DFT results

[r2SCAN+rVV10] a-GeS2, reaction Ge-S + H2O → Ge-OH + H-S of one molecule with one Ge-S bond, at one 2.22 Å bond picked as typical, with the attacked Ge bonded to 4 S, and the leaving S to 2 Ge at an angle of 100° to the bond, in the product (remark: a learned potential made the glass): Bader charge of the attacked Ge = 1.65 e, Bader charge of the leaving S = -0.50 e, Bader charge of the molecule's O = -1.24 e, Bader charge of the transferred H = 0.21 e
[r2SCAN+rVV10] a-GeO2, reaction Ge-O + HF → Ge-F + H-O of one molecule with one Ge-O bond, at one 1.76 Å bond picked for a low transition state, with the attacked Ge bonded to 4 O, and the leaving O to 2 Ge at an angle of 110° to the bond, before the molecule comes (remark: a learned potential made the glass): Bader charge of the attacked Ge = 2.47 e, Bader charge of the leaving O = -1.21 e